RbCdSbBr3Cl3 (P1), -0.8% uniaxial strain along [100] | HSE06 | calculated smallest direct gap: 3.970 eV
ScAsO4 (Pbcn) | r2SCAN | mean electronic relative permittivity: 4.198 | long-wavelength refractive index (mean over directions): 2.049
L21 NbRu2Al, +1.5% strain along [111], no Poisson relaxation | PBEsol | lowest optical phonon at the zone centre (negative if imaginary): 190.9 cm⁻¹
ScNb2Mn3 (P4/mmm), pressurized to 2 GPa | r2SCAN-L (remark: doubtful: the cells may be in different spin or electronic states, so their differences needn't come from the stated change) | density of states within about 0.2 eV of the Fermi level: 0.794 states/eV per atom | spin polarisation near the Fermi level: -66.98 % | largest spin moment on one atom: 1.510 μB
LiLaSn2O6 (R3) | r2SCAN (remark: without LO-TO splitting) | top optical phonon: 747 cm-1
Ni2In3 (P-3m1), +1.6% strain along [11-20], no Poisson relaxation | PBEsol | lowest optical phonon at the zone centre (negative if imaginary): 107.0 cm⁻¹
BaSrMg4Ag6 (P6/mmm), +4.5% (10-10) biaxial strain | PBEsol | density of states within about 0.4 eV of the Fermi level: 0.486 states/eV per atom | mean in-plane stress, positive in tension: 3.740 GPa
In3P2As (I-4m2) | LDA (remark: without LO-TO splitting) | top optical phonon: 324 cm-1
Sr2CaSnTe3Se (Pm) | mTASK | hole mass (harmonic mean over directions): 0.664 m_e
Au4Cu2Ga (I4/mmm) | LDA | density of states within about 0.2 eV of the Fermi level: 0.301 states/eV per atom
Hf4IrAu (P4/mmm), +1% uniaxial strain along [001] | PBEsol | volume: 19.1 Å³/atom
CoPtAl2 (P21) | PBEsol | energy of formation: -0.72 eV/atom
HfZrMoAu (P4mm), lattice fixed to that of HfZrMoRh | PBEsol | resistivity times mean free path, ρλ (in the basal plane): 10.09 10⁻¹⁶ Ω m² | resistivity times mean free path, ρλ (along c): 9.702 10⁻¹⁶ Ω m²
Rh2PtCuAl4 (R-3m) | OFR2 | volume: 13.3 Å³/atom
CdGePAs (I212121) | MVS | calculated smallest direct gap: 1.562 eV
aluminum monophosphide (P42/mnm), uniaxially strained by -1.5% along [001] | PET-OMAD-S (machine-learned potential) | mean lattice thermal conductivity at 300 K: 34.31 W/(m K) | lattice thermal conductivity across the c axis at 300 K: 30.53 W/(m K) | lattice thermal conductivity along the c axis at 300 K: 41.88 W/(m K) | mean lattice thermal conductivity at 300 K with a single isotope of each element: 34.31 W/(m K); vs experiment: unstrained AlP (cubic, F-43m): thermal conductivity 92 W/(m K); unstrained AlP (sphalerite, F-43m): thermal conductivity 92 W/(m K) (300 K)
YPtP2 (I-4m2) | PBEsol | lowest optical phonon at the zone centre (negative if imaginary): 110.1 cm⁻¹ | resistivity from phonons at 300 K (in the basal plane): 27.70 μΩ cm | resistivity from phonons at 300 K (along c): 24.04 μΩ cm | electron-phonon coupling constant λ: 0.511 | electrons' mean free path at 300 K: 7.007 nm
GePTe3 (R-3), under biaxial strain of +3% in the (0001) plane, other dimensions fixed | PET-OMAD-S+D3(BJ) (machine-learned potential) | energy relative to the unstrained cell: 14.06 meV/atom | mean in-plane stress, positive in tension: 2.897 GPa
Mg2CdZnSe3S (Amm2) | HSE06 | calculated band gap: 2.81 eV
CaLiYIn (F-43m) | BEEF-vdW | lowest optical phonon at the zone centre (negative if imaginary): 114.2 cm⁻¹
NaScAs2O7 (C2) | r2SCAN+D3(BJ) (remark: doubtful: it includes the strain energy of another functional's geometry) | energy of formation: -2.15 eV/atom
BaSrPdZn (R3m) | PBEsol | elastic constant C33: 24.31 GPa | elastic constant C44: 5.76 GPa | Drude plasma energy (mean over directions): 2.881 eV | Drude plasma energy (in the basal plane): 2.951 eV | Drude plasma energy (along c): 2.734 eV | resistivity times mean free path, ρλ (mean over directions): 28.63 10⁻¹⁶ Ω m²
CaVO3 (Cmcm) | PBEsol (remark: doubtful: two programs disagree under PBEsol) | largest spin moment on one atom: 0.756 μB
GeSc2Se4 (R3m) | r2SCAN+rVV10 (remark: without LO-TO splitting) | top optical phonon: 299 cm-1
GeSi6C (R3m), pressurized to 5 GPa | MS1 | volume: 17.5 Å³/atom
Nb2W3C2N3 (P3m1) | HSE06 | volume: 10.4 Å³/atom
Au3Al (R-3m) | MACE-MPA-0 (machine-learned potential) | energy of formation: -0.18 eV/atom
Ti6HfTa2In3 (Cmmm) | r2SCAN | energy of formation: -0.15 eV/atom
GeSi2 (P-3m1), -3% (0001) biaxial strain | r2SCAN | energy relative to the unstrained cell: 27.56 meV/atom | mean in-plane stress, positive in tension: -7.308 GPa
CsRb2ScP2O8 (P-3m1) | r2SCAN (remark: doubtful) | hole mass (harmonic mean over directions): 2.798 m_e
ScGeSbTe4 (R3m), +1.5% (0001) biaxial strain | r2SCAN+rVV10 | volume: 30.5 Å³/atom
YPdAl5 (P4/mmm) | MACE-MPA-0 (machine-learned potential) | elastic constant C44: 69.72 GPa | Poisson's ratio (Hill average): 0.204 | longitudinal speed of sound in a polycrystal: 6.505 km/s | transverse speed of sound in a polycrystal: 3.966 km/s | elastic Debye temperature: 494.2 K